Crystal, Theory, Electronic permittivity, Refractive index, Birefringence, Reflectance below the gap, Electronic polarisability [Å³ per formula unit], observed
alpha-sodium azide, hybrid DFT (HSE06), 2.33, 1.53, 0.426, 0.043, 4.10, "NaN3 (R-3m): electronic permittivity = 2.2, refractive index = 1.38 (in the basal plane), size of the birefringence = 0.36 (at 589 nm)"